First-principles data

According to r2SCAN+rVV10, ZnCaO2 [Cmcm] has a calculated smallest direct gap of 2.839 eV.
At the DFT (r2SCAN) level, ScAg4Al [F-43m] (on the lattice of ScCu4Al) shows a density of states within about 0.2 eV of the Fermi level of 0.223 states/eV per atom.
According to hybrid DFT (HSE06), BiCu4In4Sb3 [P-43m] (remark: doubtful) has a density of states within about 0.4 eV of the Fermi level of 0.423 states/eV per atom.
According to r2SCAN+SOC, Pb5SeTe4 [R-3m] has a formation energy of -0.44 eV/atom.